First-principles data

Cu substituting for Si at the (211) twin boundary in C11b WSi2, substituting for Si 2.0 Å from the boundary plane, one solute atom per 0.85 nm² by r2SCAN meta-GGA (remark: not checked against measurements) -> energy of the segregated solute minus that of the solute on a substitutional site in bulk WSi₂ -0.42 eV